First-principles data

Task: estimate the GGA-PBE result for a two-dimensional (2D) nanosheet of HfNbSe₂Te₂.
Answer: density of states within about 0.2 eV of the Fermi level 0.510 states/eV per atom

Q: What does r²SCAN give for PbSrCrBiSe₆ in F4̄3m?
A: The density of states within about 0.2 eV of the Fermi level is 0.695 states/eV per atom, the spin polarisation near the Fermi level is 22.25 % and the largest spin moment on one atom is 2.902 μB.

Q: What does GGA-PBE give for AuCuSn₈ in C222 ((100) plane strained biaxially by -3.6%)?
A: The density of states within about 0.2 eV of the Fermi level is 0.413 states/eV per atom, the energy relative to the unstrained cell is 23.43 meV/atom and the mean in-plane stress, positive in tension is -4.208 GPa.

Q: What does DFT-LDA give for NiTi₂ in Fm3̄m (in the NiCu₂ lattice)?
A: The density of states within about 0.2 eV of the Fermi level is 1.494 states/eV per atom, the mean Fermi velocity is 2.614 10⁵ m/s and the largest spin moment on one atom is 0.000 μB.

Q: What does revPBE give for ReMn5Pt2 in Amm2 (-2.4% uniaxial strain along [001])?
A: The density of states within about 0.2 eV of the Fermi level is 0.554 states/eV per atom.

Task: estimate the DFT-LDA result for GeTeSe₄ in Cmmm (at a pressure of 1.5 GPa).
Answer: density of states within about 0.2 eV of the Fermi level 0.652 states/eV per atom

Q: What does WC give for Hf₂ZrC₂N in P3̄m1 (in the Hf₂TaC₂N lattice)?
A: The density of states within about 0.2 eV of the Fermi level is 0.162 states/eV per atom.

Task: estimate the WC result for InBPAs in Pm (remark: doubtful).
Answer: density of states within about 0.2 eV of the Fermi level 0.053 states/eV per atom